Simulation summary

Task: estimate the LAK on r2SCAN geometries result for an O atom (bonded to 2 Ga and 1 Zn; 3.26 Å from the defect) at an O vacancy holding two H (charge +2; as one H on metal and a hydroxyl; the missing O was bonded to 2 Ga and 1 Zn; nearest metals Ga at 1.8 Å, Zn at 2.2 Å, Ga at 2.9 Å, Zn at 3.1 Å and Ga at 3.2 Å) in non-crystalline Ga-Zn oxide of metal composition Ga:Zn = 1:1 (remark: such values missed their lab check; a learned potential made the glass).
Answer: quadrupole coupling C_Q of ¹⁷O 4.60 MHz